Calculated properties

crystal, theory, minimum distance across the interface d_min [Å], interface dipole (ID) [eV]
ScGe(001) grown on Ca2Al2O5(110), r²SCAN+rVV10, 1.98, 2.06